Y2AgO2 (Fmmm)
functional: rVV10
density of states within about 0.4 eV of the Fermi level: 0.211 states/eV per atom

SrYAlGa3 (R3m)
functional: GGA-PBEsol
density of states within about 0.4 eV of the Fermi level: 0.492 states/eV per atom
shear modulus (Hill average): 44.01 GPa
Young's modulus (Hill average): 107.9 GPa
highest zone-centre vibration of the computed cell: 289.0 cm⁻¹
energy of mixing from SrYAl4 and SrYGa4 in the F-43m structure: -9.750 meV/atom
Poisson's ratio (Hill average): 0.227

Ba2Mn2FeCoP4 (C222)
functional: rev-vdW-DF2
density of states within about 0.4 eV of the Fermi level: 0.814 states/eV per atom

Hf2ZrIr6Pt3 (C2/m), +1.5% biaxial strain in the (001) plane
functional: MS-B86bl
density of states within about 0.4 eV of the Fermi level: 0.500 states/eV per atom
energy relative to the unstrained cell: 13.05 meV/atom
mean in-plane stress, positive in tension: 8.853 GPa

Pd4Cu (Fmmm)
functional: r²SCAN
density of states within about 0.4 eV of the Fermi level: 1.367 states/eV per atom

Mn5Fe3N2 (I4/mmm)
functional: LDA
density of states within about 0.4 eV of the Fermi level: 0.921 states/eV per atom
spin polarisation near the Fermi level: -14.01 %
largest spin moment on one atom: 2.966 μB

SnHfTa2S8 (P2/m)
functional: rVV10
density of states within about 0.4 eV of the Fermi level: 0.407 states/eV per atom
shear modulus (Hill average): 25.47 GPa
Young's modulus (Hill average): 62.97 GPa
Poisson's ratio (Hill average): 0.236

Zr8CuRuRh2 (I4/mmm)
functional: WC
density of states within about 0.4 eV of the Fermi level: 0.827 states/eV per atom

SrNiSn3 (Fmm2)
functional: GGA-PBEsol
density of states within about 0.4 eV of the Fermi level: 0.364 states/eV per atom

Hf2InN2 (P2/m)
functional: r²SCAN+D3(BJ)
density of states within about 0.4 eV of the Fermi level: 0.261 states/eV per atom
shear modulus (Hill average): 65.97 GPa
Young's modulus (Hill average): 158.5 GPa
highest zone-centre vibration of the computed cell: 644.1 cm⁻¹
Poisson's ratio (Hill average): 0.201
longitudinal speed of sound in a polycrystal: 4.165 km/s

TiSi4TaC6 (P3m1), -1.2% isotropic strain within the (10-10) plane
functional: r²SCAN
remark: doubtful: the average over energy may be far from the value at the Fermi level itself, and can even change the other way
density of states within about 0.4 eV of the Fermi level: 0.160 states/eV per atom

PbGe9Si2 (P3m1)
functional: HSE06
density of states within about 0.4 eV of the Fermi level: 0.098 states/eV per atom